We ran r2SCAN+D3(BJ) on the calcium gold indium sulfide CaAu2InS4 (space group I-42m) and found that its volume is 21.4 Å³/atom.

When BaPt2Zn2 intermetallic (space group I4/mmm) (at 3 GPa) is calculated with r2SCAN+SOC, the volume is 20.2 Å³/atom.

When Ir3Ga intermetallic (space group P4/mmm) is calculated with r2SCAN, the volume is 14.1 Å³/atom.

We ran HISS on the iridium palladium silicide IrPdSi2 (space group Pmc21) and found that its volume is 14.2 Å³/atom.